compound  system  theory  remark  segregation energy from a substitutional site in bulk Ru (negative if bound) (most stable site) [eV]
niobium segregated at the Ru(0001)∥Ta-terminated WC-type TaN(0001) coincidence interface  one solute atom per 1.01 nm², matched at 16:13 surface cells, rotated by 13.9°, TaN strained by 2.2% and 2.2%  r2SCAN meta-GGA  not checked against measurements; an idealized interface, with no sites tried inside the TaN  -0.21
Ge at the (11-21)[1-100] symmetric tilt grain boundary of hcp Ru  one solute atom per 0.84 nm²  r2SCAN meta-GGA  this method missed its lab check  -0.72